Relaxed structures from a DFT study of O2 adsorbed on α-cristobalite SiO2(101) with 4.9 Si-H per nm²

They can include metastable forms and reference structures, such as a clean host or a free molecule. Learned potentials proposed many of the starting structures, and made any amorphous part.

A slab (H16O58Si32, net moment 2 μB), relaxed in r2SCAN+rVV10 with the first 40 atoms held:
106
Lattice="12.8567 0 0 -2.0524 12.6918 0 0 0 25" pbc="T T F"
H 7.08 2.814 5
H 3.353 5.987 5
H -0.375 9.16 5
H 8.755 12.333 5
H 1.73 0.184 5.474
H 10.859 3.357 5.474
H 7.132 6.53 5.474
H 3.405 9.703 5.474
O 5.86 1.102 6.332
O 2.133 4.275 6.332
O 11.262 7.448 6.332
O 7.535 10.621 6.332
Si 6.589 2.542 6.355
Si 2.862 5.715 6.355
Si -0.866 8.888 6.355
Si 8.264 12.061 6.355
Si 2.254 0.294 6.843
O 9.267 0.518 6.773
Si 11.383 3.467 6.843
O 5.539 3.691 6.773
Si 7.656 6.64 6.843
O 1.812 6.864 6.773
Si 3.929 9.813 6.843
O 10.941 10.037 6.773
O 0 2.816 6.898
O 9.129 5.989 6.898
O 5.402 9.162 6.898
O 1.675 12.335 6.898
Si 5.232 0.017 7.345
O 2.383 1.84 7.29
Si 1.505 3.19 7.345
O 11.512 5.013 7.29
Si 10.634 6.363 7.345
O 7.785 8.186 7.29
Si 6.907 9.536 7.345
O 4.058 11.358 7.29
O 7.806 2.577 7.414
O 4.078 5.75 7.414
O 0.351 8.923 7.414
O 9.48 12.096 7.414
Si 9.104 1.719 7.845
Si 5.376 4.892 7.845
Si 1.649 8.065 7.845
Si 10.778 11.238 7.845
O 10.408 2.673 7.865
O 6.681 5.846 7.865
O 2.953 9.018 7.865
O -0.774 12.192 7.865
O 5.264 0.642 8.836
O 1.538 3.815 8.836
O 10.668 6.988 8.836
O 6.94 10.161 8.836
O 8.901 1.124 9.329
O 5.172 4.301 9.331
O 1.443 7.472 9.329
O 10.575 10.643 9.329
Si 4.703 0.36 10.321
O 0.23 2.104 10.323
Si 0.978 3.536 10.322
O 9.364 5.276 10.323
Si 10.109 6.709 10.323
O 5.64 8.442 10.32
Si 6.38 9.879 10.322
O 1.906 11.617 10.317
O 3.655 1.515 10.739
O -0.063 4.697 10.738
O 9.066 7.869 10.738
O 5.335 11.036 10.738
Si 9.509 1.273 10.819
Si 5.782 4.445 10.82
Si 2.055 7.621 10.817
Si -1.672 10.793 10.819
O 10.977 0.606 10.896
O 7.252 3.782 10.891
O 3.523 6.955 10.886
O -0.205 10.124 10.896
O -1.524 12.346 11.248
Si 12.485 0.997 11.342
O 9.656 2.825 11.251
Si 8.759 4.17 11.342
O 5.921 5.994 11.264
Si 5.028 7.342 11.341
O 2.203 9.172 11.252
Si 1.303 10.515 11.341
O 5.907 0.39 11.399
O 2.184 3.567 11.399
O 11.313 6.74 11.401
O 7.584 9.912 11.401
O 8.52 0.504 11.835
Si 3.494 2.712 11.825
O 4.801 3.664 11.835
Si -0.23 5.891 11.826
O 1.069 6.855 11.837
Si 8.898 9.063 11.826
O 10.197 10.028 11.838
Si 5.169 12.232 11.825
H 12.522 1.513 12.719
H 8.791 4.686 12.718
H 5.058 7.869 12.714
H 1.339 11.037 12.715
H 3.309 2.179 13.179
H -0.41 5.352 13.178
H 8.717 8.524 13.178
H 4.988 11.695 13.177
O 3.157 5.552 13.798
O 3.988 5.419 14.662

A slab (H16O58Si32), relaxed in r2SCAN+rVV10 with the first 40 atoms held:
106
Lattice="12.8567 0 0 -2.0524 12.6918 0 0 0 25" pbc="T T F"
H 7.08 2.814 5
H 3.353 5.987 5
H -0.375 9.16 5
H 8.755 12.333 5
H 1.73 0.184 5.474
H 10.859 3.357 5.474
H 7.132 6.53 5.474
H 3.405 9.703 5.474
O 5.86 1.102 6.332
O 2.133 4.275 6.332
O 11.262 7.448 6.332
O 7.535 10.621 6.332
Si 6.589 2.542 6.355
Si 2.862 5.715 6.355
Si -0.866 8.888 6.355
Si 8.264 12.061 6.355
Si 2.254 0.294 6.843
O 9.267 0.518 6.773
Si 11.383 3.467 6.843
O 5.539 3.691 6.773
Si 7.656 6.64 6.843
O 1.812 6.864 6.773
Si 3.929 9.813 6.843
O 10.941 10.037 6.773
O 0 2.816 6.898
O 9.129 5.989 6.898
O 5.402 9.162 6.898
O 1.675 12.335 6.898
Si 5.232 0.017 7.345
O 2.383 1.84 7.29
Si 1.505 3.19 7.345
O 11.512 5.013 7.29
Si 10.634 6.363 7.345
O 7.785 8.186 7.29
Si 6.907 9.536 7.345
O 4.058 11.358 7.29
O 7.806 2.577 7.414
O 4.078 5.75 7.414
O 0.351 8.923 7.414
O 9.48 12.096 7.414
Si 9.103 1.72 7.846
Si 5.375 4.892 7.844
Si 1.65 8.065 7.845
Si 10.778 11.238 7.845
O 10.409 2.672 7.865
O 6.68 5.845 7.865
O 2.953 9.019 7.865
O -0.774 12.193 7.865
O 5.267 0.646 8.834
O 1.55 3.817 8.833
O 10.657 6.977 8.84
O 6.944 10.166 8.833
O 8.898 1.136 9.335
O 5.159 4.297 9.325
O 1.451 7.472 9.333
O 10.579 10.65 9.333
Si 4.705 0.367 10.319
O 0.222 2.124 10.325
Si 0.988 3.549 10.318
Si 10.116 6.712 10.338
O 5.659 8.441 10.316
Si 6.388 9.882 10.32
O 1.901 11.628 10.314
O 9.381 5.277 10.379
O 3.663 1.526 10.737
O -0.05 4.721 10.709
O 5.332 11.03 10.735
Si 9.499 1.277 10.828
O 7.256 3.769 10.846
Si 5.79 4.439 10.806
Si 2.077 7.63 10.816
O 9.079 7.876 10.752
Si -1.67 10.804 10.823
O 10.973 0.616 10.895
O 3.542 6.963 10.884
O -0.202 10.137 10.903
O 5.943 5.989 11.241
O 2.212 9.183 11.241
O -1.526 12.361 11.247
Si 12.48 1.007 11.33
O 9.643 2.818 11.293
Si 5.053 7.338 11.336
Si 1.309 10.524 11.341
O 5.909 0.388 11.398
O 2.187 3.571 11.399
Si 8.741 4.167 11.373
O 11.346 6.773 11.386
O 7.592 9.923 11.398
O 8.521 0.488 11.838
Si 3.502 2.721 11.826
O 4.807 3.676 11.834
Si -0.204 5.919 11.784
O 1.099 6.859 11.843
Si 8.904 9.074 11.835
O 10.199 10.044 11.845
Si 5.165 12.222 11.825
H 12.509 1.531 12.71
H 5.09 7.853 12.713
H 1.355 11.041 12.716
H 8.675 4.664 12.75
H 3.316 2.185 13.178
H 8.717 8.543 13.188
H 4.979 11.684 13.175
H 11.668 3.647 13.316
O 11.31 4.545 13.259
O -0.308 5.332 13.327

A slab (H16O58Si32, net moment 2 μB), relaxed in r2SCAN+rVV10 with the first 40 atoms held:
106
Lattice="12.8567 0 0 -2.0524 12.6918 0 0 0 25" pbc="T T F"
H 7.08 2.814 5
H 3.353 5.987 5
H -0.375 9.16 5
H 8.755 12.333 5
H 1.73 0.184 5.474
H 10.859 3.357 5.474
H 7.132 6.53 5.474
H 3.405 9.703 5.474
O 5.86 1.102 6.332
O 2.133 4.275 6.332
O 11.262 7.448 6.332
O 7.535 10.621 6.332
Si 6.589 2.542 6.355
Si 2.862 5.715 6.355
Si -0.866 8.888 6.355
Si 8.264 12.061 6.355
Si 2.254 0.294 6.843
O 9.267 0.518 6.773
Si 11.383 3.467 6.843
O 5.539 3.691 6.773
Si 7.656 6.64 6.843
O 1.812 6.864 6.773
Si 3.929 9.813 6.843
O 10.941 10.037 6.773
O 0 2.816 6.898
O 9.129 5.989 6.898
O 5.402 9.162 6.898
O 1.675 12.335 6.898
Si 5.232 0.017 7.345
O 2.383 1.84 7.29
Si 1.505 3.19 7.345
O 11.512 5.013 7.29
Si 10.634 6.363 7.345
O 7.785 8.186 7.29
Si 6.907 9.536 7.345
O 4.058 11.358 7.29
O 7.806 2.577 7.414
O 4.078 5.75 7.414
O 0.351 8.923 7.414
O 9.48 12.096 7.414
Si 9.104 1.719 7.845
Si 5.376 4.892 7.844
Si 1.65 8.065 7.844
Si 10.778 11.238 7.845
O 10.408 2.673 7.865
O 6.68 5.846 7.865
O 2.953 9.019 7.865
O -0.774 12.192 7.865
O 5.265 0.643 8.835
O 1.536 3.815 8.836
O 10.666 6.988 8.836
O 6.94 10.162 8.835
O 8.899 1.125 9.329
O 5.172 4.298 9.329
O 1.448 7.472 9.329
O 10.574 10.645 9.33
Si 4.697 0.368 10.319
O 0.217 2.11 10.319
Si 0.969 3.54 10.32
O 9.346 5.284 10.321
Si 10.099 6.715 10.32
O 5.621 8.457 10.319
Si 6.373 9.887 10.32
O 1.891 11.629 10.314
O 3.657 1.533 10.729
O -0.072 4.703 10.731
O 9.06 7.879 10.73
O 5.333 11.052 10.729
Si 9.503 1.28 10.82
Si 5.776 4.453 10.82
Si 2.051 7.627 10.82
Si -1.679 10.799 10.821
O 10.969 0.61 10.904
O 7.242 3.783 10.902
O 3.518 6.96 10.909
O -0.213 10.13 10.905
O 9.652 2.833 11.244
O 5.926 6.006 11.244
O 2.195 9.18 11.247
O -1.531 12.352 11.246
Si 12.478 1.003 11.342
Si 8.751 4.176 11.342
Si 5.029 7.35 11.344
Si 1.297 10.525 11.34
O 5.896 0.393 11.403
O 2.17 3.568 11.403
O 11.3 6.742 11.403
O 7.573 9.915 11.403
O 8.509 0.518 11.837
Si 3.488 2.722 11.823
O 4.783 3.691 11.837
Si -0.24 5.894 11.822
O 1.058 6.859 11.833
Si 8.89 9.068 11.824
O 10.186 10.037 11.838
Si 5.162 12.24 11.823
H 12.52 1.521 12.718
H 8.792 4.691 12.719
H 5.078 7.867 12.72
H 1.343 11.048 12.714
H 3.31 2.178 13.173
H -0.416 5.354 13.174
H 8.711 8.524 13.173
H 4.984 11.696 13.173
O 2.464 8.219 14.325
O 1.313 8.546 14.467
